Compound & Space group & System & Functional & Remark & Result & experiment \\
\hline
Sc$_6$AsP$_2$Sb$_3$ & C2/m, monoclinic & point defect $\mathrm{O_{i}}^{0}$, 36-atom cell & HSE03 & - & density of states within about 0.4 eV of the Fermi energy 0.189 states/eV per atom & - \\
NbTa$_2$CrC$_4$ & R3m, rhombohedral & point defect $\mathrm{W_{Nb}}$, 1 in 4 & DFT-r2SCAN & - & density of states within about 0.4 eV of the Fermi energy 0.315 states/eV per atom; spin polarization near the Fermi level 1.51 %; total magnetization of the cell 8.464 μ_B; maximum local spin moment 2.311 μ_B & - \\
ordered Sc$_5$Sb$_{1.5}$As$_{1.5}$ & P-62m, hexagonal & point defect $\mathrm{Sn_{As}}$, 1 in 6 & vdW-DF3-opt2 & - & density of states within about 0.4 eV of the Fermi energy 0.832 states/eV per atom & - \\
ordered Mg$_{1.5}$Zn$_{0.25}$Cd$_{0.25}$IrSi & Cm, monoclinic & - & optPBE-vdW & - & density of states within about 0.4 eV of the Fermi energy 0.226 states/eV per atom & - \\
Pt3Cu & Cmmm & - & HSEsol & - & density of states within about 0.4 eV of the Fermi energy 0.608 states/eV per atom & - \\
Nb$_4$Ta$_4$CN$_3$ & P3m1, trigonal & point defect $\mathrm{Va_{N}}^{0}$ (site 2 of 3), 48-atom cell & DFT-PBEsol & - & density of states within about 0.4 eV of the Fermi energy 0.480 states/eV per atom & - \\
CsCl-type CoSi & Pm-3m & In substituting for Si, 1 in 16 & HISS & - & density of states within about 0.4 eV of the Fermi energy 0.113 states/eV per atom; spin polarization near the Fermi level 29.21 %; total magnetization of the cell 13.6 μ_B; maximum local spin moment 1.160 μ_B & - \\
ZnAu$_2$Pt & P4mm, tetragonal & point defect $\mathrm{Cu_{Zn}}$, 1 in 8 & r²SCAN+SOC & - & density of states within about 0.4 eV of the Fermi energy 0.295 states/eV per atom & - \\
Al$_2$B$_3$As$_3$Sb$_2$ & C2, monoclinic & - & DFT-PBEsol & doubtful: it relaxed to a cell whose proportions differ from the given one's by over 8% & density of states within about 0.4 eV of the Fermi energy 0.169 states/eV per atom & - \\
V4AgTe8 & I-4m2 & S substituting for Te (4-fold site), 1 in 16 & DFT-r2SCAN & - & density of states within about 0.4 eV of the Fermi energy 0.517 states/eV per atom; spin polarization near the Fermi level 43.87 %; total magnetization of the cell 13.73 μ_B; maximum local spin moment 1.928 μ_B & - \\
Sn$_5$TeSe$_5$ & P-1, triclinic & point defect $\mathrm{As_{Se}}$ (site 1 of 3), 1 in 15 & r²SCAN+D3(BJ)-ATM & doubtful: the cells may differ in a second way, such as a distortion that only some of them made, so their differences needn't come from the stated change & density of states within about 0.4 eV of the Fermi energy 0.320 states/eV per atom & - \\
Al$_2$ZnTi$_5$ & C2/m, monoclinic & point defect $\mathrm{Sn_{Al}}$, 1 in 8 & DFT-PBEsol & doubtful: it relaxed to a cell whose proportions differ from the given one's by over 8% & density of states within about 0.4 eV of the Fermi energy 0.996 states/eV per atom & - \\
CuAuBa & P-6m2, hexagonal & point defect $\mathrm{Zn_{Au}}$, 1 in 8 & DFT (LDA) & doubtful & density of states within about 0.4 eV of the Fermi energy 0.420 states/eV per atom & - \\
Hf2InC MAX phase & P63/mmc & - & DFT-r2SCAN & - & density of states within about 0.4 eV of the Fermi energy 0.239 states/eV per atom & - \\
L10 RhV & - & - & optB88-vdW & - & density of states within about 0.4 eV of the Fermi energy 1.107 states/eV per atom & - \\
Ni$_2$Pt & C2/m, monoclinic & point defect $\mathrm{Cu_{Ni}}$ (next to 8 Ni and 4 Pt), 1 in 24 & DFT-HSE06 & - & density of states within about 0.4 eV of the Fermi energy 0.341 states/eV per atom; spin polarization near the Fermi level -38.55 %; total magnetization of the cell 27.99 μ_B; maximum local spin moment 1.234 μ_B & - \\
BiSn$_5$Cu$_5$Au & P1, triclinic & point defect $\mathrm{Au_{i}}^{0}$, 24-atom cell & DFT-PBEsol & - & density of states within about 0.4 eV of the Fermi energy 0.344 states/eV per atom & - \\
MgZn2-type Tc$_2$Sc & - & point defect $\mathrm{Va_{Tc}}^{0}$ (6-fold site), 36-atom cell & HSE12 & - & density of states within about 0.4 eV of the Fermi energy 0.618 states/eV per atom & - \\
WTa$_7$C$_4$ & Pm, monoclinic & point defect $\mathrm{C_{i}}^{0}$, 24-atom cell & DFT-PBEsol & - & density of states within about 0.4 eV of the Fermi energy 0.325 states/eV per atom & - \\
CV2 & P-3m1 & Cl substituting for C, 1 in 9 & HSE12+SOC & - & density of states within about 0.4 eV of the Fermi energy 0.366 states/eV per atom & - \\
Zr3GeN & Cmcm & Mo substituting for Zr (14-fold site), 1 in 18 & HISS & - & density of states within about 0.4 eV of the Fermi energy 0.320 states/eV per atom & - \\
Sc$_8$As$_3$PTe$_3$ & R-3m, rhombohedral & point defect $\mathrm{As_{Te}}^{0}$, 30-atom cell & vdW-DF3-opt1 & - & density of states within about 0.4 eV of the Fermi energy 0.573 states/eV per atom & - \\
FeNi$_3$ & P4/nmm, tetragonal & - & AM05 & - & density of states within about 0.4 eV of the Fermi energy 1.333 states/eV per atom; spin polarization near the Fermi level -46.11 %; maximum local spin moment 2.383 μ_B & FeNi3 (phase not stated): ordered moment = 2.91 μB (for Fe) \\
Sn$_3$CoFe$_2$ & Cmmm, orthorhombic & point defect $\mathrm{Ga_{Co}}$, 1 in 6 & DFT-PBEsol & - & density of states within about 0.4 eV of the Fermi energy 0.859 states/eV per atom; spin polarization near the Fermi level -36.71 %; total magnetization of the cell 15.43 μ_B; maximum local spin moment 1.733 μ_B & - \\